compound  space group  case  theory  theoretical bandgap energy [eV]  measured
Ag$_{2}$Te  Cmce, orthorhombic  -  rev-vdW-DF2  0.00  Ag2Te (P21/c): band gap = 0.06 eV
Mg$_{3}$Al$_{2}$O$_{6}$  R3m, rhombohedral  +1.6% biaxial strain in the (0001) plane  PBE+D3  3.53  -